Task: estimate the r2SCAN with spin–orbit coupling result for electrons as charge carriers in Sr3SnTe4 (#123) (remark: The undoped crystal's own electrons and holes change the coefficient by 10 μV/K or more up to 10¹⁸ per cm³ at 900 K, and the second set's often at heavier doping and lower temperature too. Those values hang on the gap, and on giving electrons and holes the same relaxation time. r2SCAN usually makes a gap too narrow. HSE06 gives these bands a gap of 1.06 eV).
Answer: Seebeck coefficient at 600 K and a carrier concentration of 1e+18 cm⁻³ -509 uV/K, Seebeck coefficient at 600 K and a carrier concentration of 1e+19 cm⁻³ -314 uV/K, Seebeck coefficient at 600 K and a carrier concentration of 1e+20 cm⁻³ -155 uV/K and Seebeck coefficient at 600 K and a carrier concentration of 1e+21 cm⁻³ -69 uV/K

Task: estimate the r2SCAN with spin–orbit coupling result for mobile holes (h⁺) in 57R-silicon carbide.
Answer: Seebeck coefficient at 600 K and a carrier concentration of 1e+18 cm⁻³ 704 uV/K, Seebeck coefficient at 600 K and a carrier concentration of 1e+19 cm⁻³ 506 uV/K, Seebeck coefficient at 600 K and a carrier concentration of 1e+20 cm⁻³ 309 uV/K and Seebeck coefficient at 600 K and a carrier concentration of 1e+21 cm⁻³ 127 uV/K

Q: What does HSE06 with spin–orbit coupling give for electrons as charge carriers in tritin octafluoride (#14)?
A: The Seebeck coefficient at 600 K and a carrier concentration of 1e+18 cm⁻³ is -652 uV/K, the Seebeck coefficient at 600 K and a carrier concentration of 1e+19 cm⁻³ is -455 uV/K, the Seebeck coefficient at 600 K and a carrier concentration of 1e+20 cm⁻³ is -266 uV/K and the Seebeck coefficient at 600 K and a carrier concentration of 1e+21 cm⁻³ is -102 uV/K.

Task: estimate the HSE06 with spin–orbit coupling result for electrons as charge carriers in Cu2InGaO4 (#164).
Answer: Seebeck coefficient at 600 K and a carrier concentration of 1e+18 cm⁻³ -480 uV/K, Seebeck coefficient at 600 K and a carrier concentration of 1e+19 cm⁻³ -285 uV/K and Seebeck coefficient at 600 K and a carrier concentration of 1e+20 cm⁻³ -115 uV/K

Task: estimate the HSE06 with spin–orbit coupling result for holes in Sb2Se3 (R-3c).
Answer: Seebeck coefficient at 600 K and a carrier concentration of 1e+18 cm⁻³ 75 uV/K, Seebeck coefficient at 600 K and a carrier concentration of 1e+19 cm⁻³ 216 uV/K and Seebeck coefficient at 600 K and a carrier concentration of 1e+20 cm⁻³ 78 uV/K

Q: What does r2SCAN with spin–orbit coupling give for mobile holes (h⁺) in holmium oxychloride (#129)?
A: The Seebeck coefficient at 600 K and a carrier concentration of 1e+18 cm⁻³ is 776 uV/K, the Seebeck coefficient at 600 K and a carrier concentration of 1e+19 cm⁻³ is 578 uV/K, the Seebeck coefficient at 600 K and a carrier concentration of 1e+20 cm⁻³ is 385 uV/K and the Seebeck coefficient at 600 K and a carrier concentration of 1e+21 cm⁻³ is 213 uV/K.

Task: estimate the r2SCAN with spin–orbit coupling result for holes in CdAlBiTe (R3m) (remark: The undoped crystal's own electrons and holes change the coefficient by 10 μV/K or more up to 10¹⁸ per cm³ at 300 K, up to 10¹⁹ at 600 K and up to 10¹⁹ at 900 K, and the second set's often at heavier doping and lower temperature too. Those values, of which some even have their sign reversed, hang on the gap, and on giving electrons and holes the same relaxation time. r2SCAN can close a real gap. HSE06 gives these bands a gap of 0.08 eV).
Answer: Seebeck coefficient at 600 K and a carrier concentration of 1e+18 cm⁻³ 8 uV/K, Seebeck coefficient at 600 K and a carrier concentration of 1e+19 cm⁻³ 167 uV/K and Seebeck coefficient at 600 K and a carrier concentration of 1e+20 cm⁻³ 110 uV/K

Q: What does HSE06 with spin–orbit coupling give for holes in Bi2Te2S (P21/m)?
A: The Seebeck coefficient at 600 K and a carrier concentration of 1e+18 cm⁻³ is -189 uV/K, the Seebeck coefficient at 600 K and a carrier concentration of 1e+19 cm⁻³ is -126 uV/K, the Seebeck coefficient at 600 K and a carrier concentration of 1e+20 cm⁻³ is 230 uV/K and the Seebeck coefficient at 600 K and a carrier concentration of 1e+21 cm⁻³ is 99 uV/K.

Q: What does HSE06 with spin–orbit coupling give for electrons as charge carriers in thorium diselenide (#62)?
A: The Seebeck coefficient at 600 K and a carrier concentration of 1e+18 cm⁻³ is -521 uV/K, the Seebeck coefficient at 600 K and a carrier concentration of 1e+19 cm⁻³ is -324 uV/K and the Seebeck coefficient at 600 K and a carrier concentration of 1e+20 cm⁻³ is -139 uV/K.

Q: What does HSE06 with spin–orbit coupling give for electrons as charge carriers in octalithium plumbate (#148)?
A: The Seebeck coefficient at 600 K and a carrier concentration of 1e+18 cm⁻³ is -540 uV/K, the Seebeck coefficient at 600 K and a carrier concentration of 1e+19 cm⁻³ is -344 uV/K, the Seebeck coefficient at 600 K and a carrier concentration of 1e+20 cm⁻³ is -161 uV/K and the Seebeck coefficient at 600 K and a carrier concentration of 1e+21 cm⁻³ is -46 uV/K.

Q: What does HSE06 with spin–orbit coupling give for electrons as charge carriers in CaMg2Sb2 (#164)?
A: The Seebeck coefficient at 600 K and a carrier concentration of 1e+18 cm⁻³ is -587 uV/K, the Seebeck coefficient at 600 K and a carrier concentration of 1e+19 cm⁻³ is -390 uV/K, the Seebeck coefficient at 600 K and a carrier concentration of 1e+20 cm⁻³ is -202 uV/K and the Seebeck coefficient at 600 K and a carrier concentration of 1e+21 cm⁻³ is -63 uV/K.

Task: estimate the r2SCAN with spin–orbit coupling result for mobile holes (h⁺) in RbSn2Br5 (#140).
Answer: Seebeck coefficient at 600 K and a carrier concentration of 1e+18 cm⁻³ 750 uV/K, Seebeck coefficient at 600 K and a carrier concentration of 1e+19 cm⁻³ 552 uV/K, Seebeck coefficient at 600 K and a carrier concentration of 1e+20 cm⁻³ 354 uV/K and Seebeck coefficient at 600 K and a carrier concentration of 1e+21 cm⁻³ 160 uV/K

Task: estimate the HSE06 with spin–orbit coupling result for electrons as charge carriers in thallium indium disulfide-III.
Answer: Seebeck coefficient at 600 K and a carrier concentration of 1e+18 cm⁻³ -499 uV/K, Seebeck coefficient at 600 K and a carrier concentration of 1e+19 cm⁻³ -303 uV/K and Seebeck coefficient at 600 K and a carrier concentration of 1e+20 cm⁻³ -127 uV/K

Q: What does HSE06 with spin–orbit coupling give for mobile holes (h⁺) in AgCuIn2Te4 (#121)?
A: The Seebeck coefficient at 600 K and a carrier concentration of 1e+18 cm⁻³ is 516 uV/K, the Seebeck coefficient at 600 K and a carrier concentration of 1e+19 cm⁻³ is 337 uV/K, the Seebeck coefficient at 600 K and a carrier concentration of 1e+20 cm⁻³ is 159 uV/K and the Seebeck coefficient at 600 K and a carrier concentration of 1e+21 cm⁻³ is 55 uV/K.

Q: What does HSE06 with spin–orbit coupling give for holes in MgZn2O3 (Imm2)?
A: The Seebeck coefficient at 600 K and a carrier concentration of 1e+18 cm⁻³ is 752 uV/K, the Seebeck coefficient at 600 K and a carrier concentration of 1e+19 cm⁻³ is 554 uV/K, the Seebeck coefficient at 600 K and a carrier concentration of 1e+20 cm⁻³ is 359 uV/K and the Seebeck coefficient at 600 K and a carrier concentration of 1e+21 cm⁻³ is 186 uV/K.

Q: What does r2SCAN with spin–orbit coupling give for mobile holes (h⁺) in KBBF (#167)?
A: The Seebeck coefficient at 600 K and a carrier concentration of 1e+18 cm⁻³ is 790 uV/K, the Seebeck coefficient at 600 K and a carrier concentration of 1e+19 cm⁻³ is 592 uV/K, the Seebeck coefficient at 600 K and a carrier concentration of 1e+20 cm⁻³ is 394 uV/K and the Seebeck coefficient at 600 K and a carrier concentration of 1e+21 cm⁻³ is 199 uV/K.